DFT results

Fe2AlB2 MAB phase, (100) facet, 7.2 Å film / GGA-PBEsol / density of electronic states g(E) within roughly 0.2 eV on either side of the Fermi level 0.690 states/eV per atom / spin polarization ratio near the Fermi energy -22.81 % / largest single-site spin moment (m_max) 1.009 Bohr magnetons
Cu, (111) facet, 6.2 Å film / r2SCAN meta-GGA (remark: doubtful) / density of electronic states g(E) within roughly 0.2 eV on either side of the Fermi level 0.333 states/eV per atom